Computed values

crystal, space group, case, functional, remark, result
wurtzite GaN, #186, "Li at the Ga position next to Ca at the Ga position, charge -2, spin 1/2, about Cs symmetry, nucleus: N with 2 Ga at 1.90 Å, 1 Li at 2.07 Å and 1 Ca at 2.19 Å, with the most spin", r²SCAN on HSE06 geometries, -, quadrupole coupling eQVzz/h of ¹⁴N 4.46 MHz; net spin on the atom (in its Voronoi cell) 0.773 electrons
wurtzite AlN, P63mc, "Mo on Al's site, charge -1, spin 2, about C1 symmetry, nucleus: N with 3 Al at 1.82 to 1.84 Å and 1 Mo at 2.18 Å, 2.18 Å from the atom with the most spin", PBEsol on HSE06 geometries, "the sign means little, as η is near 1", quadrupole coupling eQVzz/h of ¹⁴N 0.37 MHz
cubic BN, -, "Si at the B position next to C at the N position, charge +1, spin 1/2, about C3v symmetry, nucleus: N with 4 B at 1.56 Å, 4.24 Å from the atom with the most spin, mean of 3 alike", r²SCAN on HSE06 geometries, probably depends on the cell's size, quadrupole coupling eQVzz/h of ¹⁴N 0.15 MHz; net spin on the atom (in its Voronoi cell) 0.016 electrons